With DLPNO-CCSD(T)/CBS//B3LYP-D4 plus ωB97M-V/SMD solvation with no outer waters, we obtain for the aqueous equilibrium [SnF3]⁻ + F⁻ ⇌ [SnF4]²⁻ (remark: the same calculation in ωB97M-V/SMD missed its lab check; the method's mean absolute error on like measurements is 9.5 log units) a base-10 logarithm of the binding constant K at 25 °C of 1.1.
Calculations on an interstitial H2 molecule in amorphous In-Ga-Zn oxide (In:Ga:Zn = 1:4:1) (mean over sites beside voids) with HSE06 (relaxed in HSE06) (remark: a learned potential made the glass; not checked against measurements) yield a smallest site-to-site hopping barrier of H₂ (one hop, charge 0) of 1.12 eV and a minimum activation energy for one-step splitting of H₂ into one metal-bonded H and one OH group at charge 0 of 0.79 eV.
Calculations on SiH₂Cl₂(ads) → SiHCl₂(ads) + H(ads) on Si-terminated Mo₃Si(110) with rev-vdW-DF2 (remark: not checked against measurements) yield an energy of reaction with all species adsorbed separately of 0.22 eV.
Calculations on the gas-phase dissociative electron attachment e⁻ + SiCl(OH)3 → Si(OH)3 + Cl⁻ with B2GP-PLYP-D3(BJ)//ωB97X-D3(BJ) (remark: not checked against measurements) yield a thermodynamic energy threshold E_thr at 0 K of 1.49 eV.
Calculations on the reaction AsCl₂(SH)(g) + e⁻ → AsCl(SH)(g) + Cl⁻(g) with r2SCAN-D4//ωB97X-D3(BJ) (remark: not checked against measurements) yield a thermodynamic energy threshold E_thr at 0 K of -0.43 eV.
Calculations on the 12 O atoms (those within 4 Å of the defect) at an O vacancy (charge 0; the missing O was bonded to 1 In, 1 Ga and 2 Zn; nearest metals In at 1.5 Å, Zn at 2.2 Å, Zn at 2.3 Å, Ga at 2.7 Å and Zn at 3.5 Å) in In-Ga-Zn oxide (amorphous, 1:1:2 metal atomic ratio) with r²SCAN (remark: not checked against measurements; a learned potential made the glass) yield an average initial-state O 1s BE shift vs. the same atoms in the defect-free cell of -0.13 eV.
Calculations on an O atom (bonded to 2 In and 2 Ga; 2.99 Å from the defect) at an O vacancy holding one H (charge -1; as H on metal; the missing O was bonded to 1 In and 3 Ga; nearest metals Ga at 1.5 Å, Ga at 2.1 Å, Ga at 2.1 Å, In at 2.3 Å and In at 3.5 Å) in amorphous InGaO_x (In/Ga = 1/5) with HSE06 on r2SCAN geometries (remark: such values missed their lab check; a learned potential made the glass; metals trap two of the electrons, and in HSE06 such forms are almost never as stable as charge +1) yield a ¹⁷O quadrupolar coupling constant C_Q of 3.98 MHz.
Calculations on an isolated pair of neutral Cl and Ni atoms (lowest electronic state found, classical scattering by the repulsive part of the potential, Ni striking Cl at rest, by laboratory energy) with scalar-relativistic r2SCAN (remark: not checked against measurements) yield a nuclear stopping cross-section Sn(E) at E = 266 eV of 362 eV Å², a nuclear stopping cross-section Sn(E) at E = 797 eV of 661 eV Å², a nuclear stopping cross-section Sn(E) at E = 2656 eV of 1180 eV Å² and a nuclear stopping cross-section Sn(E) at E = 7967 eV of 1680 eV Å².
With RPBE//rev-vdW-DF2, we obtain for the reaction Hf(NH2)Cl4* → Hf(NH)Cl4* + H* on Hf/N-terminated HfN(100) (remark: this method puts whole depositions too far uphill; the program warned about an electronic state) an energy of reaction with all species adsorbed separately of -0.34 eV.
With r²SCAN, we obtain for an In atom (neighbours O at 2.10, 2.11, 2.21, 2.25 and 2.35 Å; nearest metal Zn at 3.09 Å; 2.03 Å from the defect) at an O vacancy holding one H (charge 0; as H on metal; the missing O was bonded to 3 In; nearest metals In at 2.0 Å, In at 2.0 Å, In at 2.7 Å, In at 3.4 Å and In at 3.5 Å) in amorphous InZnO_x (In/Zn = 2/1) (remark: a learned potential made the glass; it may ionize in a larger cell; this form is never the stable one in HSE06) an atomic s spin population ρs in the PAW sphere of 0.024 electrons, a spin-up minus spin-down p occupancy of the atom's PAW sphere of 0.020 electrons and a nd↑ − nd↓ in the atom's PAW sphere of 0.007 electrons.
With r2SCAN with semicore states, we obtain for an O atom (bonded to 3 In and 1 Zn at 1.98 to 2.22 Å) in In-Ga-Zn oxide (amorphous, 10:1:1 metal atomic ratio) (melt-quench model no. 3, without defects) (remark: such values missed their lab check; a learned potential made the glass; the sign means little, as η is near 1) a ¹⁷O quadrupolar coupling constant C_Q of -1.23 MHz.
Calculations on the gas-phase reaction H2O + SiCl(OSiH3)3 → HCl + Si(OH)(OSiH3)3 (second reactant: a molecular model of a chloride; surface modeled: silica) with ωB97X-D3(BJ) yield a R_H–O (reacting bond in reactant 1) of 0.96 Å, a Mayer bond order of the reacting H-O bond in the first reactant of 1.00, a bond distance d(Si–Cl) (reactant 2, reacting bond) of 2.06 Å, a Si–Cl Mayer bond order in the second reactant (reacting bond) of 1.12 and a q_Hirshfeld(Si) at the reaction site in reactant 2 of 0.57 e.
With a collision-limit estimate on ωB97M-V//PBE0-D3(BJ), we obtain for the gas-phase reaction AlF3 → AlF2 + F (remark: not checked against measurements) an upper limit of log10 k∞ (k∞ in s⁻¹) at 200 °C of -53.5, an upper limit of log10 k∞ (k∞ in s⁻¹) at 300 °C of -41.1 and an upper limit of log10 k∞ (k∞ in s⁻¹) at 400 °C of -32.4.
Calculations on 3C-SiC (F-43m) with B on 3.7% of the C sites (1.8×10²¹ cm⁻³) (periodic array of neutral dopants, at the undoped r2SCAN lattice, no spin-orbit coupling) with r²SCAN (remark: not checked against measurements; its carriers are neither clearly free nor bound) yield a magnetic moment per dopant atom of 0.61 μB, a spin magnetic moment at the B site of 0.11 μB and a magnetic moment μNN on the neighbors of B of 0.06 μB.
With r2SCAN+rVV10 on rescaled rev-vdW-DF2 geometries, we obtain for Al/Ir-terminated IrAl(110) with one Al atom 2.2 Å below the surface replaced by Pt (remark: the same calculation in rev-vdW-DF2 missed its lab check on pure metals) a substitution energy E_sub (Pt on the Al site, elemental solid reference states) of 3.47 eV and a solute segregation energy (zero at the corresponding site 4.4 Å deep, negative where this site is more stable) of -0.39 eV.
Calculations on an O atom (of a hydroxyl; neighbours Ga at 1.86 Å (which has 4 O), Zn at 1.95 Å (2 O); H at 0.993 Å; 0.99 Å from the defect) at interstitial H (charge -1; as a hydroxyl; nearest metals Ga at 2.4 Å, Zn at 2.5 Å, Ga at 2.5 Å, Zn at 2.7 Å and Zn at 2.8 Å) in amorphous InGaZnO₄ generated with a cooling rate of 3 K/ps with r²SCAN (remark: not checked against measurements; a learned potential made the glass; it may ionize in a larger cell; metals trap two of the electrons, and in HSE06 such forms are almost never as stable as charge +1; includes a lasting rearrangement of the glass; without the cell's charged background, about 0.2 eV higher per unit of positive charge; with the core hole its sign may differ) yield a ΔEB(O 1s, initial state) with respect to the pristine-film O average of 0.04 eV and an initial-state O 1s core-level binding energy shift relative to the same atom in the defect-free structure of -0.52 eV.
Calculations on a C atom (in C12H31AlN3; bonded to 2 H, N and C; C-N 1.51 Å, C-C 1.51 Å; one of 2 alike) of reacted Al(NEt2)3 (turned into C12H31AlN3 (with H from the slab, on O)) on (101) surface of α-cristobalite SiO₂ with a single-silanol density of 4.9 nm⁻² (θ = 0.61 nm⁻²) with HSE06 ΔSCF on r2SCAN+rVV10 geometries (remark: its lab check passed, but had no case like this; other products may be lower) yield a C 1s BE (vs. E_vac of the adsorbate-free surface, one-point calibration to experiment) of 291.69 eV.
Calculations on butylphosphonic acid adsorbed on bare TiN(100) (1.16 nm² cell, gas at 10 Pa) with transition-state theory on r2SCAN+rVV10 (remark: not checked against measurements; the adsorbed molecule has all but reacted) yield a lg θeq for molecular adsorption at 250 °C, with no reactions considered of -0.5.
With HSE06 on r2SCAN+rVV10 geometries, we obtain for Ba-doped tetragonal (P42/nmc) HfO₂ with Ba on 3.12% of cation sites and compensating vacancies on 1.56% of O sites (in-plane lattice fixed to the polar phase's (001) plane at -2% biaxial strain, most stable orientation of this phase, one Hf₃₁BaO₆₃ special quasirandom structure) (remark: not checked against measurements; the tetragonal cell is distorted, and is tetragonal only on average) a highest occupied energy level vs. that of the ferroelectric Pca2_1 film, aligned on the anions of 0.01 eV and a conduction-band offset relative to the polar Pca21 film (anion-aligned) of 0.16 eV.
Calculations on germanium on a gallium site at an antiphase domain boundary lying on (110) in AsGa (space group #216) (after a lateral shift from the ideal structure, charge state +1) with r2SCAN (VASP) (remark: not checked against measurements) yield a segregation energy at the site closest to the fault plane (negative = bound) of -0.381 eV.
Calculations on interstitial H in C (space group Fd-3m) (in its lowest form at each charge) with HSE yield a formation energy relative to the unstrained crystal at -1.5% hydrostatic volume strain, charge -1, Fermi energy at the valence band edge of 237 meV, a formation energy relative to the unstrained crystal at +1.5% hydrostatic volume strain, charge -1, Fermi energy at the valence band edge of -233 meV, a change in defect formation energy at -2% biaxial strain in the (001) plane, most favorable orientation, charge state -1, Fermi level at the VBM of 394 meV, a change in defect formation energy at +2% biaxial strain in the (001) plane, most favorable orientation, charge state -1, Fermi level at the VBM of -818 meV, a formation enthalpy change of the defect in charge state -1 with uniaxial loading along [110] to -1% strain, preferred orientation, Fermi energy at the valence-band edge of -50 meV and a formation enthalpy change of the defect in charge state -1 with uniaxial loading along [110] to +1% strain, preferred orientation, Fermi energy at the valence-band edge of -338 meV.
With rev-vdW-DF2//r2SCAN+rVV10, we obtain for tricarbonyl(1,3-cyclohexadiene)ruthenium adsorbed on amorphous HfO2 with 6.7 OH per nm² (undissociated, 0.84 molecules/nm²) (remark: not checked against measurements; one small patch, and a learned potential made the glass) an energy of adsorption, negative when adsorption is favorable of -0.84 eV.
Calculations on the dissociation of MoO(HCl)(NH)Cl₂* into MoO(NH)Cl₂* and HCl* on Mo/N-terminated β-Mo₂N(001) with harmonic transition-state theory on r2SCAN+rVV10//rev-vdW-DF2 (remark: the same calculation in rev-vdW-DF2 missed its lab check on barriers; only an estimate, as no saddle converged) yield a log10 of the forward rate coefficient in s⁻¹ at 200 °C of 9.8, a log10 of the forward rate coefficient in s⁻¹ at 300 °C of 10.3 and a log10 of the forward rate coefficient in s⁻¹ at 400 °C of 10.7.
With PBE0-D3(BJ)//ωB97X-D3(BJ), we obtain for gaseous ZnHF (name: fluorohydridozinc) (remark: not checked against measurements) a vertical ionization potential of 12.53 eV, an adiabatic ionization energy (AIE) of 12.07 eV, an adiabatic EA of 0.12 eV and an E(neutral) − E(anion) at the anion's equilibrium geometry of 1.09 eV.